Calculated properties

Task: estimate the AM05 result for zinc-blende AlAs (-3.6% uniaxial strain along [110]).
Answer: calculated Eg (direct) 1.698 eV
Measurements on unstrained AlAs (F-43m) find a smallest direct gap of 3.1 eV.

Q: What does DFT-LDA give for brucite MgH2O2 (P-3m1) (+2% biaxial strain in the (0001) plane)?
A: The calculated Eg (direct) is 4.499 eV.